Simulation summary

[rev-vdW-DF2] AlCl₃ adsorbate on the clean (0001) surface of cobalt, not dissociated, surface concentration 1.19E14 cm-2 (remark: at best metastable, as a reacted form is lower in r2SCAN+rVV10): shortest bond from adsorbate Al to surface Co = 2.27 Å